Formula  Symmetry  Case  Functional  Result  observed
tetragonal PdAg3  No. 139  -  DFT (r2SCAN)  density 10.76 g/cc; E_hull (compound itself excluded from the hull) 0 meV per atom; cohesive energy 3.25 eV per atom; DOS at EF 0.26 per eV per atom  -
hexagonal ThIr3B2  No. 191  -  DFT (r2SCAN)  density 16.49 g/cc; E_hull (compound itself excluded from the hull) 23 meV per atom; cohesive energy 7.36 eV per atom; DOS at EF 0.31 per eV per atom  -
monoclinic HgGa4As4S  No. 8  -  DFT (r2SCAN)  density 5.78 g/cc; E_hull (compound itself excluded from the hull) 13 meV per atom; cohesive energy 3.05 eV per atom  -
triclinic bismuth tantalate  -  -  DFT (r2SCAN)  density 9.22 g/cc; E_hull (compound itself excluded from the hull) 8 meV per atom; cohesive energy 5.99 eV per atom  BiTaO4 (phase not stated): density 9.149 g/cm³ (from XRD lattice parameters)
orthorhombic HoPt4  No. 65  -  DFT (r2SCAN)  density 18.84 g/cc; E_hull (compound itself excluded from the hull) 10 meV per atom; DOS at EF 0.65 per eV per atom  -
tetragonal Sr2ZnN2  No. 139  -  DFT (r2SCAN)  density 4.70 g/cc; E_hull (compound itself excluded from the hull) -146 meV per atom; cohesive energy 3.65 eV per atom  -
YTlSn  I41/amd  -  r2SCAN+rVV10  density 8.81 g/cc; E_hull (compound itself excluded from the hull) 25 meV per atom; cohesive energy 3.96 eV per atom; DOS at EF 0.40 per eV per atom  -
L12 CrPt3  Pm-3m  -  r2SCAN+rVV10  density 18.11 g/cc; E_hull (compound itself excluded from the hull) -8 meV per atom; cohesive energy 5.86 eV per atom; DOS at EF 1.34 per eV per atom  -
monoclinic Ca4Ag2O7  No. 14  -  r2SCAN+U  density 4.61 g/cc; E_hull (compound itself excluded from the hull) 117 meV per atom  -
cubic NbW3  No. 225  -  r2SCAN+rVV10  density 16.53 g/cc; E_hull (compound itself excluded from the hull) -7 meV per atom; cohesive energy 8.05 eV per atom; DOS at EF 0.42 per eV per atom  -
orthorhombic MgPt2Sn2  No. 59  -  r2SCAN+rVV10  density 11.08 g/cc; E_hull (compound itself excluded from the hull) 46 meV per atom; cohesive energy 4.79 eV per atom; DOS at EF 0.28 per eV per atom  -
rhombohedral dizirconium carbide (Zr2C)  No. 166  -  vdW-DF-cx  density 6.39 g/cc; E_hull (compound itself excluded from the hull) 18 meV per atom; DOS at EF 0.51 per eV per atom  -
monoclinic Ni2V4O9  No. 9  -  r2SCAN+U  density 5.22 g/cc; E_hull (compound itself excluded from the hull) 29 meV per atom  -
tetragonal Ta8Mo  No. 139  -  DFT (r2SCAN)  density 16.09 g/cc; E_hull (compound itself excluded from the hull) 17 meV per atom; cohesive energy 7.69 eV per atom; DOS at EF 1.11 per eV per atom  -
rhombohedral sodium metathioborate (NaBS2)  No. 167  -  r2SCAN+rVV10  density 2.04 g/cc; E_hull (compound itself excluded from the hull) 5 meV per atom; cohesive energy 4.30 eV per atom  -
rhombohedral ordered In0.5Al0.5O  No. 166  -  DFT (r2SCAN)  density 6.16 g/cc; E_hull (compound itself excluded from the hull) 66 meV per atom; cohesive energy 5.31 eV per atom; DOS at EF 0.00 per eV per atom  -
monoclinic LaY3Sc4O12  No. 6  -  r2SCAN+rVV10  density 5.19 g/cc; E_hull (compound itself excluded from the hull) 11 meV per atom; cohesive energy 7.32 eV per atom  -
Y8P3S4  C2/m  -  DFT (r2SCAN)  density 4.49 g/cc; E_hull (compound itself excluded from the hull) 17 meV per atom; cohesive energy 5.67 eV per atom; DOS at EF 0.36 per eV per atom  -
tetragonal lanthanum oxytelluride (La2O2Te)  No. 139  -  DFT (r2SCAN)  density 6.47 g/cc; E_hull (compound itself excluded from the hull) -219 meV per atom; cohesive energy 6.46 eV per atom  -
orthorhombic MnGe2Se4  No. 62  -  DFT (r2SCAN)  density 4.80 g/cc; E_hull (compound itself excluded from the hull) 39 meV per atom; cohesive energy 3.45 eV per atom  -
L12 PuPd3  -  -  DFT (r2SCAN)  density 13.21 g/cc; E_hull (compound itself excluded from the hull) -105 meV per atom; cohesive energy 4.60 eV per atom; DOS at EF 0.79 per eV per atom  -
orthorhombic Dy3GaS6  No. 36  -  DFT (r2SCAN)  density 5.47 g/cc; E_hull (compound itself excluded from the hull) -11 meV per atom  density 5.58 g/cm³ (orthorhombic, X-ray density)
triclinic ordered NiGe0.125Si0.875  No. 2  -  DFT (r2SCAN)  density 6.35 g/cc; E_hull (compound itself excluded from the hull) 12 meV per atom; cohesive energy 5.06 eV per atom; DOS at EF 0.26 per eV per atom  -
ScCrSbO6  Cc  -  r2SCAN+U  density 5.21 g/cc; E_hull (compound itself excluded from the hull) 71 meV per atom  -
orthorhombic YRe2SiC  No. 63  -  DFT (r2SCAN)  density 10.75 g/cc; E_hull (compound itself excluded from the hull) -29 meV per atom; cohesive energy 6.84 eV per atom; DOS at EF 0.43 per eV per atom  -
rhombohedral ordered Zr0.75Ti0.25N  No. 166  -  DFT (r2SCAN)  density 6.86 g/cc; E_hull (compound itself excluded from the hull) 48 meV per atom; cohesive energy 7.01 eV per atom; DOS at EF 0.34 per eV per atom  -
monoclinic C10N2SeF6  No. 4  -  r2SCAN+rVV10  density 2.48 g/cc; E_hull (compound itself excluded from the hull) 328 meV per atom; cohesive energy 5.46 eV per atom  -
AcOCl  P4/nmm  -  DFT (r2SCAN)  density 7.15 g/cc; E_hull (compound itself excluded from the hull) -233 meV per atom; cohesive energy 6.06 eV per atom  density 7.23 g/cm³ (298 K)
orthorhombic ThCu3  No. 63  -  DFT (r2SCAN)  density 10.36 g/cc; E_hull (compound itself excluded from the hull) 10 meV per atom; cohesive energy 4.55 eV per atom; DOS at EF 0.57 per eV per atom  -
rhombohedral ordered Zr0.2Ti0.8C  No. 166  spin-unpolarized  DFT (r2SCAN)  density 5.30 g/cc; cohesive energy 7.19 eV per atom; DOS at EF 0.131 per eV per atom  -
Sb2Te2S  R-3m  -  r2SCAN+D4  density 5.84 g/cc; E_hull (compound itself excluded from the hull) 6 meV per atom  -
orthorhombic Ac2PbGe2  No. 65  spin-unpolarized  r2SCAN+rVV10  density 9.08 g/cc; cohesive energy 4.56 eV per atom; DOS at EF 0.56 per eV per atom  -